| Compound | Symmetry | System | Theory | Remark | Surface energy per unit area [J m⁻²] |
|---|---|---|---|---|---|
| PtNi<sub>4</sub>Cu<sub>4</sub> intermetallic | I4/mmm | (1 0 0) slab, 3.8 Å film | EAM (force field) | - | 2.1 |
| BaIrO<sub>3</sub> (barium iridate) | P6<sub>3</sub>mc | (10-10) slab, 14.8 Å film | HSE06 | doubtful: it includes the strain energy of another functional's geometry | 0.4 |